DFT results

According to r2SCAN+rVV10, a free-standing (-111) film of 6 cation layers cut from monoclinic (P21/c) Hf0.5Zr0.5O2 (Hf and Zr in alternate planes, bare, doped with 2 In for Hf and 1 O vacancy per 44 Å² cell, dopants in the outermost cation layer) (remark: this method missed its lab check) has a segregation energy of In from the film's middle, negative if favorable of -0.956 eV per In.